- Al2Rh (space group P4/mmm), Rh(i)^{0} center, 24-atom cell, Al-rich: GGA-PBE energy of formation -0.16 eV
- ordered Ga0.5Al0.5P0.25Sb0.75 (space group P-4m2), V(Sb)^{0} center (next to 2 Al and 2 Ga), 32-atom cell, from the pure elements: GGA-PBE (remark: doubtful: it includes the strain energy of another functional's geometry) energy of formation 2.71 eV